Computed values

| Compound | System | Functional | Remark | Result |
|---|---|---|---|---|
| amorphous SiO2 with 4.1 OH per nm² | reaction [C4H10O2Si]H* + HfCl4 → [C4H10O2Si]HfCl3* + HCl at a full inhibitor layer of butyltrihydroxysilane (bound by Si(nBu)(OH)3 + H* → SiC4H11O2* + H2O; 2.8 per nm²), 1.45 nm² cell | rev-vdW-DF2//r2SCAN+rVV10 | not checked against measurements; one patch of a glass that a learned potential made; the slab has a lower form | E<sub>TS</sub> relative to the separated reactants -0.63 eV; activation energy from the adsorbed state 0.72 eV; energy change of reaction from isolated reactants to adsorbed products -0.79 eV; reaction energy including product desorption, relative to the separated reactants -0.44 eV |
| bare Ru(0001) | reaction SiH3(NiPr2) → SiH3* + NiPr2* (SiH3(NiPr2) = (diisopropylamino)silane) at a full inhibitor layer of butanethiol (bound by BuSH → C4H9S* + ½ H2; 5.7 per nm²), 1.57 nm² cell | r2SCAN+rVV10 | not checked against measurements; from a constrained structure, not a true saddle; the inhibitors move aside, over an unknown barrier | E<sub>TS</sub> relative to the separated reactants 5.15 eV; activation energy from the adsorbed state 5.56 eV; transition-state energy difference between the inhibited and uninhibited surfaces (inhibited − uninhibited, each at its best site) 8.07 eV |
| amorphous Si3N4 with 4.3 NH2 and 4.3 NH per nm² | reaction N-H* + MoCl5 → N-MoCl4* + HCl at a full inhibitor layer of CF3C2H4SH (bound by CF3C2H4SH + NH2* → C3H4SF3* + NH3; 3.4 per nm²), less one molecule per cell,, 1.16 nm² cell | HSE06-D3(BJ)//r2SCAN+rVV10 | not checked against measurements; from a constrained structure, not a true saddle; its edge-sharing tetrahedra may be unusually reactive; one patch of a glass that a learned potential made; the reference layer relaxed to a lower form; the slab has a lower form | E<sub>TS</sub> relative to the separated reactants -0.35 eV; activation energy from the adsorbed state 0.81 eV; transition-state energy difference between the inhibited and uninhibited surfaces (inhibited − uninhibited, each at its best site) 0.92 eV |